Within MACE-MPA-0 (machine-learned potential), Sn2GeSi5 in R3m is found to have a bulk modulus B0 of 72 GPa.
Within DFT (r2SCAN), a thin (010)-oriented layer of cobalt platinum silicide (CoPtSi2) (about 12 Å thick (on the ordered crystal's own axes), with Ni for the outermost Pt) is found to have a vacuum work function of 4.5 eV.
Within DFT (PBEsol), the point defect W_Ti in TiMoAl4 intermetallic in Amm2 (under -1% of biaxial strain in the (010) plane (on the ordered crystal's own axes), 25% W) is found to have a DOS near EF (about ±0.4 eV) of 0.616 states/eV per atom.
The neutral point defect V_N in As1 In3 N1 P1 in Imm2 (30-atom cell) was studied in DFT (PBEsol) (remark: doubtful), where its cell spin magnetic moment equals 0.021 μ_B and its highest spin magnetic moment among all atomic sites equals 0.001 μ_B.
The (1 0 0) face of cobalt nickel boride (CoNiB2) in C2/m (3.6 Å film) was studied in DFT (PBEsol), where its vacuum work function equals 5.1 eV.
ScInGa2N4 in Pm was studied in DFT (PBE), where its mean atomic volume equals 14 Å3/atom.
The (101) surface of Hf2Ga in I4/mcm (10.4 Å film) was studied in DFT (r2SCAN), where its calculated bandgap equals 0.0 eV. As measured, bulk Hf2Ga (C16 (Al2Cu type), I4/mcm) has a band gap of 0 eV (a metal, no gap).
Within SevenNet-0 (machine-learned potential), HfTi2NbO8 in C222 is found to have a ΔEf of -3.0 eV atom⁻¹.